Relaxed structures from a DFT study of the reaction O-AlMe(OiPr)* + NH2 → O-Al(OiPr)(CH2)* + NH3 (hydrogen abstraction by a radical; following O-H* + AlMe2(OiPr) → O-AlMe(OiPr)* + CH4; the grafted Al is bonded to one O and one OH of the surface) on α-cristobalite SiO2(101) with 4.9 single silanols per nm²

They can include metastable forms, forms that only their symmetry keeps from distorting, and reference structures, such as a clean host or a free molecule. Many lattices were held, and may come from another functional. Learned potentials proposed many of the starting structures, and made any amorphous part.

A slab (1 Al, 4 C, 27 H, 1 N, 65 O and 32 Si atoms, net moment 1 μB), relaxed in r2SCAN+rVV10 with the first 40 atoms held:
130
Lattice="12.8567 0 0 -2.0524 12.6918 0 0 0 25" pbc="T T F"
H 7.08 2.814 6
H 3.353 5.987 6
H -0.375 9.16 6
H 8.755 12.333 6
H 1.73 0.184 6.474
H 10.859 3.357 6.474
H 7.132 6.53 6.474
H 3.405 9.703 6.474
O 5.86 1.102 7.332
O 2.133 4.275 7.332
O 11.262 7.448 7.332
O 7.535 10.621 7.332
Si 6.589 2.542 7.355
Si 2.862 5.715 7.355
Si -0.866 8.888 7.355
Si 8.264 12.061 7.355
Si 2.254 0.294 7.843
O 9.266 0.518 7.774
Si 11.383 3.467 7.843
O 5.539 3.691 7.774
Si 7.656 6.64 7.843
O 1.812 6.864 7.774
Si 3.929 9.813 7.843
O 10.942 10.037 7.774
O 0 2.816 7.898
O 9.129 5.989 7.898
O 5.402 9.162 7.898
O 1.675 12.335 7.898
Si 5.232 0.017 8.345
O 2.383 1.84 8.29
Si 1.505 3.19 8.345
O 11.512 5.013 8.29
Si 10.634 6.363 8.345
O 7.785 8.186 8.29
Si 6.907 9.536 8.345
O 4.058 11.358 8.29
O 7.806 2.577 8.414
O 4.078 5.75 8.414
O 0.351 8.923 8.414
O 9.48 12.096 8.414
Si 5.378 4.89 8.85
Si 9.107 1.719 8.855
O 10.407 2.678 8.866
O 6.678 5.852 8.865
Si 1.652 8.064 8.852
O 2.955 9.02 8.865
Si 10.785 11.239 8.854
O -0.776 12.2 8.864
O 5.219 0.694 9.807
O 1.52 3.855 9.811
O 10.642 7.005 9.828
O 6.896 10.172 9.834
O 5.199 4.285 10.336
O 1.466 7.462 10.339
O 8.941 1.139 10.36
O 10.629 10.653 10.353
O 0.026 2.241 11.238
Si 0.831 3.648 11.248
Si 4.531 0.495 11.252
O 9.135 5.406 11.269
Si 9.96 6.799 11.27
O 5.416 8.589 11.323
Si 6.234 9.982 11.29
O 1.716 11.762 11.255
O 3.535 1.713 11.598
O -0.182 4.874 11.551
O 8.969 8.037 11.593
O 5.243 11.213 11.636
Si 9.415 1.396 11.891
Si 5.649 4.536 11.87
Si 1.924 7.727 11.871
Si -1.74 10.917 11.881
O 10.875 0.793 12.2
O 9.514 2.971 12.22
O 7.113 3.924 12.173
O 5.79 6.119 12.163
O 3.382 7.091 12.165
O 2.069 9.298 12.166
O -0.286 10.311 12.197
O -1.65 12.495 12.192
O 5.74 0.55 12.336
Si 12.435 1.175 12.382
O 1.976 3.686 12.382
Si 8.657 4.328 12.39
O 11.107 6.817 12.413
Si 4.929 7.462 12.388
O 7.416 10.012 12.403
Si 1.28 10.694 12.415
Si -0.406 5.965 12.729
Si 8.761 9.175 12.721
Si 4.989 12.387 12.716
Si 3.292 2.818 12.776
O 4.573 3.818 12.833
O 0.848 6.981 12.829
O 10.029 10.164 12.828
O 8.346 0.634 12.853
O -0.129 1.822 13.847
O 1.669 11.292 13.832
O 8.903 4.963 13.871
O 5.206 7.997 13.909
H 0.801 1.807 14.133
O -0.742 5.215 14.138
O 2.927 2.15 14.189
H 9.824 4.939 14.173
H 6.118 7.846 14.188
O 8.424 8.489 14.175
O 4.592 11.722 14.176
H -0.299 4.376 14.313
H 8.973 7.748 14.452
H 3.603 1.569 14.676
H 5.312 11.1 14.689
H 6.941 1.993 14.848
Al 2.874 11.71 15.004
H 5.659 3.184 15.11
H 7.099 9.817 15.186
O 4.664 0.7 15.405
N 6.175 10.192 15.422
C 6.308 2.459 15.608
H 3.378 9.457 16.133
H 5.772 9.643 16.183
C 5.474 1.42 16.339
H 6.957 2.997 16.306
C 3.107 10.46 16.484
H 6.154 0.707 16.836
H 3.885 2.749 16.918
H 2.168 10.346 17.037
H 3.859 10.773 17.219
C 4.577 2.045 17.392
H 3.991 1.277 17.903
H 5.167 2.588 18.136
